Computed values

compound & space group & system & theory & remark & result \\
\hline
Al$_2$Ru & I4/mmm & substitutional Cd on the Ru site ($\mathrm{Cd_{Ru}}$), 1 in 16 & r2SCAN & - & a-axis lattice constant 3.145 Å; lattice parameter c 8.443 Å; mean dopant–neighbour distance over the 14 closest atoms 2.858 Å; change in cell volume per atom 1.444 % \\
Y$_{25}$Sb$_5$Se$_{18}$Cl$_2$ & P1 & far pair & r2SCAN & - & shortest Cl–Cl distance 7.102 Å \\
InHgTlCl$_6$ & P312 & neutral H in an interstitial position ($\mathrm{H_{i}}$), 27-atom cell & AM05 & - & calculated widest band gap in the vicinity of the Fermi level 1.867 eV; calculated gap between the highest occupied and lowest unoccupied levels 0.240 eV \\
PbTi$_8$O$_9$ & R3m & middle pair & HSE06 & doubtful: it includes the strain energy of another functional's geometry & pair interaction energy (negative = attractive) -0.924 eV \\
InCaCsBr$_6$(11$\bar{2}$0) surface & P312 & 10.8 Å film & HSE06 & - & calculated bandgap energy 3.59 eV \\
CuNb$_2$(100) surface & I4/mcm & 12.5 Å film & PBEsol & - & surface energy γ 2.46 J m-2 \\
CoAlCl6 & - & neutral Cl vacancy in a sheet, 32-atom cell & HSE06 & doubtful: the cells may be in different spin or electronic states, so their differences needn't come from the stated change & ionization energy 7.52 eV \\
Pd$_4$La$_2$As$_3$P & P$\bar{4}$m2 & substitutional Ag on the Pd site ($\mathrm{Ag_{Pd}}$) (site 1 of 3), 1 in 16 & r2SCAN & - & energy of substitution 0.94 eV \\
MnPt2Zn8 & Immm & - & SOGGA & not the ground state; doubtful: it includes the strain energy of another functional's geometry & E$_{form}$ -0.22 eV per atom \\
PtTa$_8$(100) surface & I4/mmm & 9.6 Å film & HSE06 & - & D(E) averaged from about 0.2 eV below to about 0.2 eV above E$_F$ 0.795 states/eV per atom \\
AuRhP$_2$O$_8$ & C2/m & - & r2SCAN & - & mean atomic volume 11.9 Å³ per atom \\
Ir$_2$La$_3$ & R$\bar{3}$ & - & rev-vdW-DF2 & - & D(E) averaged from about 0.4 eV below to about 0.4 eV above E$_F$ 0.771 states/eV per atom \\
Ni$_4$Co$_5$Ir & P3m1 & - & BEEF-vdW & - & D(E) averaged from about 0.4 eV below to about 0.4 eV above E$_F$ 1.215 states/eV per atom; spin polarization near the Fermi level -58.44 %; largest local spin magnetic moment μ$_{spin}$ 1.819 Bohr magnetons \\
Sn$_2$Si$_4$C$_3$Ge$_3$ & P1 & neutral Si monovacancy ($\mathrm{V_{Si}}$) (site 4 of 4), 24-atom cell & r2SCAN+SOC & - & D(E) averaged from about 0.4 eV below to about 0.4 eV above E$_F$ 0.160 states/eV per atom \\
La3Pd2NiSn3 & P-62m & (10-10) surface, 13.1 Å film & PBEsol & - & D(E) averaged from about 0.2 eV below to about 0.2 eV above E$_F$ 0.514 states/eV per atom \\
SnInLa$_2$Ca$_2$Ge$_4$ & P2/m & - & MS2 & - & D(E) averaged from about 0.4 eV below to about 0.4 eV above E$_F$ 0.382 states/eV per atom \\
distrontium divanadate (Sr$_2$V$_2$O$_7$) & C2/m & (110) facet, 11.8 Å film & HISS+SOC & - & electron affinity (EA) 1.92 eV \\
GaZn$_3$Nb$_2$ & R$\bar{3}$m & substitutional Hf on the Nb site ($\mathrm{Hf_{Nb}}$), 1 in 8 & rVV10 & - & D(E) averaged from about 0.4 eV below to about 0.4 eV above E$_F$ 0.498 states/eV per atom \\
CsICl$_6$ & R$\bar{3}$m & - & PET-MAD-S 1.6+D3(BJ) (machine-learned potential) & - & mean atomic volume 31.5 Å³ per atom \\
YScGe4 & P2/c & - & HISS & - & D(E) averaged from about 0.4 eV below to about 0.4 eV above E$_F$ 0.309 states/eV per atom \\
Ta2W2O11 & R-3m & sheet, 1 layer & r2SCAN+D3(BJ) & - & E$_{form}$ -2.57 eV per atom \\
MoRbTeO$_6$ & P312 & - & PET-MAD-S 1.6 (machine-learned potential) & - & mean atomic volume 17.1 Å³ per atom \\
La2Zn5Sn & P21/m & Y substituting for La (15-fold site), 1 in 8 & HSE06 & doubtful: it includes the strain energy of another functional's geometry & energy of substitution 0.11 eV \\
C15 Ni$_2$Sc & - & substitutional Zn on the Ni site ($\mathrm{Zn_{Ni}}$), 3.12% Zn & r2SCAN & - & D(E) averaged from about 0.4 eV below to about 0.4 eV above E$_F$ 0.745 states/eV per atom \\